First-principles data

RbSnH3 [Pnma, No. 62] / r2SCAN with spin–orbit coupling / valence spin splitting: 0.00 meV / valence spin splitting coefficient α: 0.00 eV Å / conduction spin splitting: 0.00 meV / conduction spin splitting coefficient α: 0.00 eV Å
Cs2CaAt2Cl2 [I4/mmm, No. 139] / r2SCAN+rVV10 / energy above hull: 0.0 meV/atom / density: 4.63 g/cm³ / formation energy with spin-orbit coupling: -2.076 eV/atom